First-principles data

formula & space group & system & functional & remark & result \\
\hline
ordered AlAs$_{0.5}$Sb$_{0.5}$ & P$\bar{4}$m2, tetragonal & -1.5% uniaxial strain along [110], other dimensions held & HSE06 & - & calculated direct gap E$_g$,dir 1.321 eV; strain energy per atom 1.890 meV atom⁻¹; axial stress under uniaxial loading (tensile positive) -1.518 GPa \\
Ba2ScAgO4 & P4/mmm & - & HSE06 & without LO-TO splitting & highest Γ-point phonon frequency 605 1/cm \\
Ti2Ru3In & P4/mmm & - & HISS+SOC & - & calculated bandgap 0.00 eV \\
AlTe (aluminum monotelluride) & Fm$\bar{3}$m, cubic & - & PBEsol & - & D(E) averaged from about 0.2 eV below to about 0.2 eV above E$_F$ 0.436 states/eV per atom; mean Fermi speed 10.03 10⁵ m/s \\
Nb3V2Cr & Cmmm & - & PBEsol & - & volume per atom 15.0 A^3/atom \\
Al2Ga2SbAs3 & Pmm2 & +0.75% biaxial strain in the (001) plane & LDA & - & calculated direct gap E$_g$,dir 0.588 eV \\
ZrRu$_2$Sn & Fm$\bar{3}$m, cubic & - & PET-OMAD-S (machine-learned potential) & - & longitudinal wave speed c$_L$ in a polycrystal 5.751 km s⁻¹; transverse acoustic velocity v$_T$ in polycrystalline form 3.274 km s⁻¹; Debye temperature derived from elastic moduli 427.2 K \\
CdBeZn$_2$S$_4$ & P3m1, trigonal & - & r²SCAN & - & volume per atom 19.6 A^3/atom \\
ordered MgBr$_{0.5}$I$_{1.5}$ & Pm, monoclinic & -1.5% uniaxial strain along [010] & HSE06+D3 & - & longest Mg–neighbour distance in the first coordination sphere 2.922 angstrom; average transverse strain 0.352 % \\
Mn$_2$HfGeN$_4$ & Cm, monoclinic & - & r²SCAN & not the ground state & net magnetization 1.25 μB per atom \\
NbSiSb & P4/nmm, tetragonal & - & mBEEF & - & formation energy -0.45 eV/atom \\
T2-MgAl$_2$C$_2$ & P$\bar{3}$m1, trigonal & - & DSH & - & calculated bandgap 2.60 eV \\
GeSi2 & I41/amd & +2.4% biaxial strain in the (001) plane & r²SCAN & - & strain energy per atom 12.18 meV atom⁻¹; mean in-plane stress (negative in compression) 3.866 GPa \\
Ti$_6$Nb$_2$PdPt$_3$ & I4mm, tetragonal & - & PET-OMAD-S (machine-learned potential) & doubtful: the cell and its end members may not have kept one structure & ΔE$_{mix}$ vs. P4/mmm Ti$_3$NbPd$_2$ and P4/mmm Ti$_3$NbPt$_2$ -4.691 meV atom⁻¹ \\
Ti$_2$ZnGe$_3$ & Amm2, orthorhombic & +2% biaxial strain in the (100) plane, other dimensions held & PET-OMAD-S (machine-learned potential) & - & lowest zone-centre optic mode frequency (negative when imaginary) 76.96 1/cm \\
BaCu$_2$GeS$_3$Se & P1, triclinic & +1% biaxial strain in the (100) plane & r²SCAN & - & lowest zone-centre optic mode frequency (negative when imaginary) 37.11 1/cm \\
SrAu$_2$Sn & R$\bar{3}$m, rhombohedral & - & r²SCAN & doubtful & bare c-axis plasma frequency ω$_p$,c 2.167 eV; ρλ along the c-axis 83.44 10⁻¹⁶ Ω m² \\
Hf$_2$TiTe$_3$H$_6$ & Cm, monoclinic & - & PBEsol & - & lattice parameter along the a axis 6.027 angstrom; lattice parameter b 10.45 angstrom; cell parameter along the c axis 5.279 angstrom; density 8.575 g/cm3; mean nearest-neighbour distance 2.175 angstrom; lattice angle β of the conventional cell 112.4 ° \\
ordered CdS$_{0.75}$Se$_{0.25}$ & I4/mmm, tetragonal & -1% uniaxial strain along [100] & HSE06 & - & volume per atom 20.9 A^3/atom \\
Rb3LuBrCl5 & P1 & - & r²SCAN & - & lowest zone-centre optic mode frequency (negative when imaginary) 25.61 1/cm; orientationally averaged electronic relative permittivity ε$_r$,∞ 2.434; directionally averaged long-wavelength refractive index 1.560 \\
In3Ga2Sb3Te3 & Pmm2 & - & PET-OMat-S (machine-learned potential) & - & formation energy -0.21 eV/atom \\
Cd$_2$Sn$_3$O$_8$ & C2/m, monoclinic & - & r2SCAN+D3(BJ) & - & calculated direct gap E$_g$,dir 1.875 eV \\
SrCuIn$_3$ & I4mm, tetragonal & - & WC & - & D(E) averaged from about 0.2 eV below to about 0.2 eV above E$_F$ 0.384 states/eV per atom \\
K2CaZn2Te4 & C2/m & on the lattice of K2CaCd2Te4 & r2SCANh & - & calculated direct gap E$_g$,dir 2.221 eV \\
ZrCu3NiGa & R3m & - & PET-OMat-S (machine-learned potential) & doubtful: the cell and its end members may not have kept one structure & ΔE$_{mix}$ vs. F$\bar{4}$3m ZrNi$_4$Ga and F$\bar{4}$3m ZrCu$_4$Ga -33.02 meV atom⁻¹ \\
SrCaTi$_2$SnO$_8$ & Cm, monoclinic & - & r²SCAN & doubtful & hole eff. mass (directional harmonic avg.) 2.697 m0 \\
LiYPdPb & F$\bar{4}$3m, cubic & - & BEEF-vdW & without LO-TO splitting & highest Γ-point phonon frequency 213 1/cm \\
ordered MgGe$_2$TeS$_{0.5}$Se$_{1.5}$ & Cm, monoclinic & - & r2SCANh+SOC & - & calculated bandgap 0.77 eV \\
BAl$_3$Sb$_4$ & R3m, rhombohedral & at 0.5 GPa & LDA & - & D(E) averaged from about 0.2 eV below to about 0.2 eV above E$_F$ 0.034 states/eV per atom \\
In$_3$PAs$_2$ & Cmc2$_1$, orthorhombic & - & PBEsol & - & modulus of rigidity (Hill average) 27.21 GPa; Young's modulus (Voigt–Reuss–Hill average) 70.65 GPa; Hill-averaged Poisson ratio 0.298; Vickers hardness H$_V$ from an empirical formula 4.109 GPa; longitudinal wave speed c$_L$ in a polycrystal 4.209 km s⁻¹; transverse acoustic velocity v$_T$ in polycrystalline form 2.257 km s⁻¹ \\
YBiO3 & R-3 & - & HSE06+BSE & - & refractive index at λ = 589 nm from the Bethe–Salpeter equation 2.373 \\
VRuIrGa & F$\bar{4}$3m, cubic & - & LDA & - & net magnetization 0.20 μB per atom \\